Calculated properties

Calculations on SiO₂ (silica) (P6₂22, No. 180) with DFT-r2SCAN (remark: doubtful: it includes the strain energy of another functional's geometry) yield a total energy with respect to the C2/c structure of 0.86 meV per atom.